Calculated properties

DFT-LDA predicts that a neutral lanthanum vacancy in LaCoC [P42/mmc, no. 131] (supercell of 24 atoms) (remark: doubtful) has a density of states within about 0.4 eV of the Fermi energy of 0.779 states/eV per atom.
HISS gives substitutional gallium on the tin site in cubic antiperovskite Ba3SnN (on 1 of 8 sublattice sites) a density of states within about 0.4 eV of the Fermi energy of 0.968 states/eV per atom.